{"compound": "wurtzite GaN", "space_group": "P63mc", "system": "(10-10) surface, 11.2 Å film", "method": "PBE", "mean distance to the closest neighbouring atom [Å]": 1.911, "film thickness measured between the outermost atomic centers [Å]": 9.250, "closest atom–atom distance [Å]": 1.829}
{"compound": "Be₂YNbSi₂", "space_group": "No. 164", "system": "neutral interstitial boron atom, +2% biaxial epitaxial strain on (0001) (ordered-phase indexing), 24-atom simulation cell", "method": "PBE", "average DOS within approximately ±0.4 eV of the Fermi level [states/eV per atom]": 0.272}
{"compound": "Cd2Zn3S4Te", "space_group": "R3m", "system": "(11-20) surface, 6.1 Å film", "method": "revPBE+D3", "electron affinity [eV]": 3.28}
{"compound": "3R-niobium(IV) selenide", "system": "freestanding sheet, 2 ML", "method": "PBE+D3(BJ)", "mean distance to the closest neighbouring atom [Å]": 2.594, "vertical distance between the top and bottom atoms [Å]": 9.620, "mean layer spacing [Å]": 6.248}
{"compound": "HgGeSe2", "space_group": "Pmn21", "system": "(100) surface, 3.9 Å film", "method": "PW91", "VBM depth below vacuum [eV]": 5.55}
{"compound": "Sc₉Al₂InN₁₂", "space_group": "No. 12", "method": "PBEsol", "ΔEf [eV/atom]": -1.73}
{"compound": "Ga7P4As2Sb", "space_group": "P1", "method": "PBEsol", "unit-cell parameter a [Å]": 3.957, "lattice constant b [Å]": 6.844, "c-axis length [Å]": 11.87}
{"compound": "W4Se5Te3", "space_group": "P3m1", "method": "PBE+D3(BJ)", "ΔEf [eV/atom]": -0.36}